DFT results

- c-elemental silicon, Ir in an interstitial position, charge 0, spin 1/2, about Cs symmetry, nucleus: Si with 1 Ir at 2.33 Å and 4 Si at 2.33 to 2.60 Å, with the most spin: HSE net spin within the atom's Voronoi cell 0.203 electrons, atomic s spin population ρs (PAW sphere) 0.004 electrons, atomic p spin population ρp (PAW sphere) 0.074 electrons